Calculated properties

BaCu2O4 (space group No. 65)
functional: r2SCAN
weighted surface energy γ̄ (Wulff shape): 0.49 J/m^2
proportion of the equilibrium particle surface occupied by the dominant facet type: 76 %
particle flatness (Wulff model): 1.48
degree of elongation of the equilibrium particle shape: 1.51
degree of sphericity of the equilibrium crystal habit: 0.78
formation energy at a particle size of 5 nm: -1.373 eV atom⁻¹